Computed values

Formula, Space group, System, Theory, Calculated largest energy gap near the Fermi level [eV], Calculated occupied-unoccupied gap [eV], Total magnetic moment per cell [μ_B], Maximum local spin moment [μ_B]
MgCu2SiSe4, Pmn21, "Sb substituting for Se (site 1 of 3), 1 in 16", hybrid DFT (HSE06), 0.824, 0.566, 1, 0.220